Formula & Symmetry & Theory & Result \\
\hline
Sc2Au8Al & No. 71 & DFT (r2SCAN) & plasma frequency 4.54 eV; rms Fermi velocity 7.27 ×10⁵ m/s; resistivity times mean free path 18.4 ×10⁻¹⁶ Ω m²; lowest plasma frequency 2.87 eV; highest plasma frequency 5.28 eV; resistivity times mean free path along best axis 13.6 ×10⁻¹⁶ Ω m² \\
Y2InS & No. 166 & r2SCAN+rVV10 & states at the Fermi level per eV per atom of its element (Y 4d) 0.68; states at the Fermi level per eV per atom of its element (In 5s) 0.014; states at the Fermi level per eV per atom of its element (In 5p) 0.32; states at the Fermi level per eV per atom of its element (S 3p) 0.039 \\
C7H6Cl4N2O2 & No. 9 & r2SCAN+rVV10 & gap slope with pressure -54.1 meV/GPa; computed gap slope with log volume 0.73 eV; computed least direct gap slope with log volume 0.68 eV; hydrostatic bulk modulus 13.5 GPa \\
Mg2CdS3 & No. 43 & DFT (r2SCAN) & gap slope with pressure 65.5 meV/GPa; computed gap slope with log volume -3.92 eV; computed least direct gap slope with log volume -3.92 eV; hydrostatic bulk modulus 59.9 GPa \\
NbNi9Si2 & No. 123 & DFT (r2SCAN) & nearest neighbours (Ni–Si) 2.43 Å; nearest neighbours (Ni–Ni) 2.45 Å; nearest neighbours (Nb–Ni) 2.51 Å \\
Pr2BiN & P4/nmm & r2SCAN+rVV10 & sunlight absorbed by an opaque piece 62 %; daylight through a 10 nm film 36 %; width of hyperbolic range 0.00 eV; mean interband ε2 from 800 to 2500 nm 9.3 \\
TlAgBe2F6 & No. 15 & hybrid DFT (HSE06) & computed least direct gap 5.39 eV; computed band gap with spin-orbit coupling 5.12 eV; computed least direct gap with spin-orbit coupling 5.21 eV \\
Cs5BaBr6 & No. 12 & r2SCAN+rVV10 & states at the Fermi level 0.36 per eV per atom \\
CaZnOSe & No. 29 & hybrid DFT (HSE06) & computed least direct gap 3.05 eV; computed band gap with spin-orbit coupling 2.98 eV \\
Ca3Cu2O4Br2 & No. 139 & DFT (r2SCAN) & Neel temperature 264 K; mean field temperature 442 K; Curie Weiss temperature -311 K; magnon bandwidth 552 meV; fastest magnon speed 170 km/s \\
CuAlW2O8 & No. 13 & r2SCAN + spin-orbit coupling & valence spin splitting 0.00 meV; valence spin splitting coefficient α 0.00 eV Å; conduction spin splitting 0.00 meV; conduction spin splitting coefficient α 0.00 eV Å \\
Zr5Mn4Pt & No. 123 & DFT (r2SCAN) & mean Bader charge (Zr) 1.07 e; mean Bader charge (Mn) -0.90 e; mean Bader charge (Pt) -1.78 e \\
Zn7Ga & Fm-3m & DFT (r2SCAN) & absorption of a small sphere in water (400 to 700 nm) 7.2 μm²/μm³; absorption of a small sphere in water (700 to 1350 nm) 0.28 μm²/μm³ \\
La3InGa2 & P4/mmm & DFT (r2SCAN) & electrons per atom (filled shells, La 5d) 2.2; band centre from the Fermi level (filled shells, La 5d) -1.88 eV; electrons per atom (filled shells, La 4f) 0.2; band centre from the Fermi level (filled shells, La 4f) -1.03 eV; electrons per atom (filled shells, In 5s) 1.2; band centre from the Fermi level (filled shells, In 5s) -5.34 eV \\
AgCrHfS4 & Imma & DFT (r2SCAN) & electron density of states mass 0.64 m_e; effective density of conduction states at 300 K 1.3e+19 per cm³; distance to the next conduction band of its spin 0.02 eV; hole mass 0.93 m_e; hole density of states mass 1.3 m_e; effective density of valence states at 300 K 3.8e+19 per cm³ \\
WO(P2O7) & No. 62 & r2SCAN + spin-orbit coupling & valence spin splitting 0.00 meV; valence spin splitting coefficient α 0.00 eV Å; conduction spin splitting 0.00 meV; conduction spin splitting coefficient α 0.00 eV Å \\